| crystal | case | functional | remark | result |
|---|---|---|---|---|
| Cu(111) with subsurface interstitial F | 5.9 F/nm² adlayer (3 per cell), weakest-bound atom placed in its most stable position at most 2.15 Å beneath the surface, all others adsorbed | rev-vdW-DF2 | a host atom moved far off its site; metastable, as a structure with another adatom moved lies lower | F vib. freq. (fixed host, min. of 3 modes) 141 cm^-1; second lowest of the three F normal-mode frequencies in a rigid host 224 cm^-1; ν_max(F) (highest of 3 modes, fixed host) 316 cm^-1 |
| wurtzite Al₀.₆₇Sc₀.₃₃N co-doped with Zn (8.33% of cation sites) and Ti (8.33% of cation sites) | stress-free, single Al₂₄Sc₁₆Ti₄Zn₄N₄₈ special quasirandom structure, collective polarization reversal through the hexagonal-BN-like intermediate | HSE06 on r2SCAN+rVV10 geometries | not checked against measurements | ferroelectric switching energy barrier 47.5 meV per formula unit |